Computed values

Within rev-vdW-DF2, Ag2Cr [I4/mmm] is found to have a mean density of states in a window of roughly ±0.4 eV centred on EF of 0.506 states/eV per atom and a max. atomic spin moment ms of 3.529 μ_B.